Computed values

Zr2PtNi3Si4 [P-4m2]
functional: PET-OMat-S (machine-learned potential)
bulk modulus: 168 GPa

TlYbBr3 [Pm-3m], on the lattice of CsYbBr3
functional: MACE-MPA-0 (machine-learned potential)
bulk modulus: 19 GPa

1T-TaS2
functional: BEEF-vdW
bulk modulus: 32 GPa

lead cadmium tin selenide PbCdSn2Se4 [Cmme, #67]
functional: PET-MAD-S 1.6 (machine-learned potential)
bulk modulus: 52 GPa

anatase-type SnO2 [I41/amd]
functional: r2SCAN
bulk modulus: 165 GPa
measured: SnO2 (rutile, P42/mnm): bulk modulus 212.31 GPa (298 K, adiabatic, Hill average from single-crystal constants, ultrasonic pulse)

Ba2SbBr [R-3m, #166], on the lattice of Ba2BiBr
functional: HSE06
bulk modulus: 19 GPa

NiPd3Au3Al [Ama2]
functional: EAM (force field)
remark: doubtful: it relaxed to a cell whose proportions differ from the given one's by over 8%
bulk modulus: 155 GPa

SnB2Te4 [I422, #97]
functional: PET-OMat-S (machine-learned potential)
bulk modulus: 36 GPa

Co5Ni3Ru2 intermetallic [Amm2, #38]
functional: SevenNet-0 (machine-learned potential)
bulk modulus: 191 GPa

Hf4IrNi3 [R-3m]
functional: MACE-MPA-0 (machine-learned potential)
bulk modulus: 160 GPa

KSiN5O2 [P21/c]
functional: PBEsol
bulk modulus: 14 GPa

ZrSi3C4 [Amm2, #38]
functional: GFN1-xTB (tight binding)
bulk modulus: 173 GPa